amorphous MoO3 slab with a surface OH density of 4.1 per nm², modeling the native oxide on molybdenum, HfCl4 adsorbed on a full inhibitor layer of pyridine (bound by pyridine → C5H4N* + H*; 2.0 per nm²), 1.46 nm² periodic slab, gas held at 10 Pa
functional: transition-state theory on r²SCAN+rVV10
remark: not checked against measurements; its electronic state is in doubt; one patch of a glass that a learned potential made; with estimated vibrations
log10 of the equilibrium fractional coverage of the molecular (non-dissociated) precursor state at 250 °C, ignoring its reactions: 0.0

AlN(0001), with NH2 on three in four of the top Al atoms and NH3 on the rest, carrying the product of RuCpEt(CO)2 → Ru(C5H5)Et(CO)* + CO, reaction Ru(C5H5)Et(CO)* + H2 → Ru(C5H5)Et(CO)(H2) (which leaves the surface, with the co-reactant's H-H bond parted), 1.00 nm² surface unit cell
functional: r²SCAN+rVV10
remark: not checked against measurements; the polar slab has an unscreened field; the precursor's own reaction is doubtful
Ea from the adsorbed state: 0.68 eV
ETS relative to the separated reactants: 0.59 eV
ΔE, separated reactants → adsorbed products: -0.46 eV
E(separated products) − E(separated reactants): 0.10 eV
E_des of the gaseous product: 0.56 eV

bare W(110), reaction AlCl3 → AlCl2* + Cl* at a full inhibitor layer of aniline (bound by aniline → C6H6N* + ½ H2; 2.7 per nm²), 1.48 nm² cell
functional: optB88-vdW//r²SCAN+rVV10
remark: not checked against measurements; the inhibitors move aside, over an unknown barrier
ETS relative to the separated reactants: -0.67 eV
Ea from the adsorbed state: 1.06 eV
ΔE, separated reactants → adsorbed products: -0.91 eV

Ge(100)-(2×1), with one H on each dimer atom, reaction Ge-H* + MoCl5 → Ge-Cl* + MoHCl4, 1.28 nm² cell
functional: rev-vdW-DF2//r²SCAN+rVV10
remark: r2SCAN+rVV10 missed its lab check on barriers; a lower path may exist
ETS relative to the separated reactants: -0.24 eV

pristine (100) surface of TiN, bis(ethylcyclopentadienyl)ruthenium adsorbed on a full inhibitor layer of methanesulfonic acid (bound by MeSO3H → CH3SO3* + ½ H2; 5.6 per nm²), 1.78 nm² surface unit cell
functional: transition-state theory on optB88-vdW//r²SCAN+rVV10
remark: not checked against measurements; with estimated vibrations
activation energy for molecular desorption from the Arrhenius equation at 250 °C: 0.75 eV
common logarithm of k_des in s⁻¹ for the molecularly adsorbed species leaving intact at 150 °C: 9.3
common logarithm of k_des in s⁻¹ for the molecularly adsorbed species leaving intact at 250 °C: 11.0
common logarithm of k_des in s⁻¹ for the molecularly adsorbed species leaving intact at 350 °C: 12.2

clean platinum (111) surface, reaction MoCl5 → MoCl4* + Cl* at a full inhibitor layer of pyridine (bound by pyridine → C5H4N* + ½ H2; 4.2 per nm²), 1.67 nm² surface unit cell
functional: r²SCAN+rVV10
remark: not checked against measurements; a product has no bond to the surface, and might desorb
ΔE, separated reactants → adsorbed products: -1.50 eV

OH-terminated monoclinic HfO2(-111) (2.3 terminal and 2.3 bridging OH nm⁻²), reaction O-H* + HfCp(NMe2)3 → O-Hf(NMe2)3* + CpH (HfCp(NMe2)3 = (cyclopentadienyl)tris(dimethylamido)hafnium), 1.31 nm² surface unit cell
functional: ωB97M-V//r²SCAN+rVV10
remark: r2SCAN+rVV10 missed its lab check on barriers; a lower path may exist
Ea from the adsorbed state: 1.07 eV
ETS relative to the separated reactants: -0.57 eV

wurtzite CoO(0001) with 5.7 bridging OH per nm² (a model of cobalt's native oxide), reaction [C4H9S]* + MoO2Cl2 → Cl* + [C4H9S]MoO2Cl* at a full inhibitor layer of butanethiol (bound by BuSH + OH* → C4H9S* + H2O; 5.7 per nm²), 1.40 nm² cell, gas at 10 Pa
functional: transition-state theory on r²SCAN+rVV10
remark: not checked against measurements; from a constrained structure, not a true saddle; the top may be a constrained point on the way into the layer; with estimated vibrations
log10(A / s⁻¹) for the reaction from the adsorbed state at 400 °C: 12.2